Calculated properties

Crystal; System; Method; Remark; Longest Ti-N bond length within the adsorbate [Å]; Longest C-N bond length within the adsorbate [Å]; Longest Ti-Cl bond length within the adsorbate [Å]
Ti(N(CH3)2)2Cl2 adsorbed on Si-terminated C54-TiSi2(111) precovered with 13.9 H per nm²; cell cross-section 1.36 nm^2; rev-vdW-DF2; "the surface itself rearranges; may include a further rebuilding of the surface"; 1.88; 1.46; 2.26